O_i in low-density a-InGaZnO4 (ρ = 4.75 g/cm³), at a site where it rests at charge 0 as a peroxide ion, with O bonded to Ga at 1.90 Å, In at 2.28 Å, and O bonded to Zn at 2.15 Å, In at 2.25 Å, In at 2.26 Å by HISS (remark: a learned potential made the glass; not checked against measurements, and a related check on crystals missed; one site in one model; includes a lasting rearrangement of the glass) → trap depth Ec − Et (0/2-) 1.43 eV, trap level Et − Ev (0/2-) 2.03 eV